DFT results

Q: What does r²SCAN give for the (100) facet of Cl2Cs2F2Pb (#139) (12.2 Å film)?
A: The VBM depth below vacuum is 5.2 eV.

Q: What does r²SCAN give for Sn-site Cu (site 2 of 2) in Sb2Se6Sn3 (#162) (1 in 9)?
A: The ΔE_sub is 0.6 eV.

Q: What does HSE06 give for the (11-20) facet of CaMg5P4 (#164) (4.2 Å film)?
A: The VBM depth below vacuum is 4.9 eV.

Task: estimate the r²SCAN result for Zn substituting for Li in K5LiSb2 (R-3m) (1 in 4) (remark: doubtful).
Answer: ΔE_sub 1.1 eV

Q: What does PBEsol give for La6NbO12 (R-3)?
A: The DOS near EF (about ±0.4 eV) is 0.838 states/eV per atom, the Hill shear modulus is 51.53 GPa, the isotropic Young's modulus in the Voigt–Reuss–Hill (VRH) scheme is 137.1 GPa, the elastic stiffness coefficient c11 is 205.8 GPa, the elastic stiffness coefficient c12 is 109.2 GPa and the elastic stiffness coefficient c13 is 87.67 GPa.

Task: estimate the LDA result for a (100) film of PdZrSb2 (about 8 Å thick (on the ordered crystal's own axes), with Bi for the outermost Sb).
Answer: computed E_gap 0.0 eV

Q: What does HSE06 give for a neutral S monovacancy (next to 4 Cd and 2 Mg) in Cd2Mg2S3Se (#65) (32-atom cell, from the pure elements) (remark: doubtful: it includes the strain energy of another functional's geometry)?
A: The energy of formation is 2.5 eV.

Task: estimate the PBEsol result for MoPt3 (#194).
Answer: compression modulus 297 GPa

Task: estimate the PBEsol result for the (100) surface of SrRuAgP (P4/nmm) (7.9 Å film).
Answer: workfunction 3.8 eV

Q: What does HSE06 give for the (010) facet of AgCs2NbS4 (#70) (7.0 Å film)?
A: The VBM depth below vacuum is 5.2 eV.

Task: estimate the PBEsol result for Cl8KNaTl2 (#82).
Answer: E_f -1.1 eV atom⁻¹

Q: What does HISS give for the (101) facet of delta′-dititanium nitride (7.4 Å film) (remark: doubtful: it includes the strain energy of another functional's geometry)?
A: The surface formation energy is 2.8 J m-2.

Q: What does r²SCAN give for the (11-20) facet of Ag2Ca4GaZn (#166) (12.8 Å film)?
A: The workfunction is 3.1 eV.

Q: What does HSE06 give for the (110) surface of Ru4RhPt3 (P4mm) (9.5 Å film)?
A: The DOS near EF (about ±0.2 eV) is 0.830 states/eV per atom.

Task: estimate the HISS result for a (010) thin film of AlCo2NiPt2 (about 7 Å thick (on the ordered crystal's own axes)).
Answer: net magnetization 0.8 μ_B/atom

Q: What does TASK give for the (001) facet of TiSi2-type Al2Ru (6.6 Å film)?
A: The workfunction is 4.1 eV.